Calculated properties

YSi₂NbO₈ (I4̄) (-3.6% biaxial strain in (001), no Poisson relaxation) was studied in DFT (PBE), where its energy relative to the unstrained structure equals 50.72 meV per atom and its average in-plane stress (σxx + σyy)/2 (tensile > 0) equals -23.50 GPa.

InH2F (P4/mmm) (-1.5% uniaxial strain along [001]) was studied in DFT-LDA, where its electronic density of states near the Fermi level (within about 0.2 eV) equals 0.069 states/eV per atom, its energy relative to the unstrained structure equals 2.731 meV per atom and its axial stress under uniaxial loading (tensile positive) equals -4.019 GPa.

Within PET-OMat-S (machine-learned potential), B₂Al₂P₃As (Amm2) is found to have a softest optical mode frequency at q = 0 (negative if unstable) of 100.7 cm-1.

InGa₅P₃As₃ (Cm) (-1.5% biaxial strain parallel to (001)) was studied in DFT-LDA, where its reciprocal of the direction-averaged inverse hole effective mass equals 0.154 m_0.

HfSnSe₄ (C2/m) (+3.6% biaxial strain parallel to (100)) was studied in PBE+D3(BJ), where its unit-cell parameter a equals 13.79 Å, its lattice constant b equals 3.906 Å, its c equals 13.63 Å, its density equals 6.467 g/cm3, its mean NN distance equals 2.699 Å and its d_min(Sn–first shell) equals 2.732 Å.

Within DFT (PBEsol), SrPbHf₂O₆ (P4/mmm) (remark: doubtful) is found to have a reciprocal of the direction-averaged inverse hole effective mass of 1.502 m_0.

CoPSe3 (R-3) was studied in rev-vdW-DF2, where its formation energy per atom equals -0.19 eV atom⁻¹.

PtNiS₂ (Pmmm) (+3% biaxial strain in (001), no Poisson relaxation) was studied in DFT (PBEsol), where its energy relative to the unstrained structure equals 21.97 meV per atom and its average in-plane stress (σxx + σyy)/2 (tensile > 0) equals 6.727 GPa.

Within r2SCAN meta-GGA, Sr2BiNbO6 (P4/mmm) (remark: doubtful: it includes the strain energy of another functional's geometry) is found to have a formation energy per atom of -2.45 eV atom⁻¹.

Within DFT-LDA, ordered Zn₁.₅Cd₁.₅Sb₂ (P4̄2m) (pressure: 6 GPa) is found to have an electronic density of states near the Fermi level (within about 0.2 eV) of 0.237 states/eV per atom.

WMo₂ReS₈ (Pmm2) ([010] axis strained uniaxially by +1.2%) was studied in DFT (PBE), where its calculated bandgap equals 0.00 eV.

Within r2SCAN meta-GGA, NbMo (Cmmm) is found to have a volume of 16.7 Å^3/atom.